Simulation summary

With DD-PBE0 on HSE06 geometries, we obtain for the Al-Cl pair (AlZr–ClO) in baddeleyite (zirconium oxide) (charge -1, spin 1/2, on the O site with 3 Zr at a mean 2.09 Å, about C1 symmetry, nucleus: Zr with 7 O at 2.07 to 2.27 Å, 3.19 Å from the atom with the most spin) (remark: hardly checked against measurements for such a metal; much of the isotropic part may be the PAW potential's error; the isotropic part is numerically unsure by about 3 MHz; the orbital term is left out, and may be large; the isotropic part lacks core polarization) a ⁹¹Zr isotropic hyperfine coupling constant of 33.2 MHz.